DFT results

Compound; Space group; System; Functional; Remark; Result
SrZn2PtGe; No. 107; -; PBEsol; -; "single-crystal elastic constant C33 128.7 GPa; single-crystal elastic constant C44 35.63 GPa; free-carrier plasma energy averaged over all directions 4.943 eV; in-plane Drude plasma frequency 4.529 eV; bare c-axis plasma frequency ωp,c 5.679 eV; direction-averaged resistivity scaling figure of merit (ρ0λ) 15.32 10⁻¹⁶ Ω m²"
FrBrCl; No. 12; at 2 gigapascals; r²SCAN; without LO-TO splitting; top zone-centre optical mode 249 1/cm
Ba2Sn3O8; No. 12; (001) biaxial strain, ε∥ = +1.5%, ε⊥ = 0; rigid-ion Morse (force field); -; lowest zone-centre optic mode frequency (negative when imaginary) 81.69 1/cm
Mg3ZnCd2Cl6; No. 12; -; HSE03; doubtful: it includes the strain energy of another functional's geometry; alloy formation enthalpy from the R-3m parent compounds MgCdCl2 and MgZnCl2 -0.957 meV per atom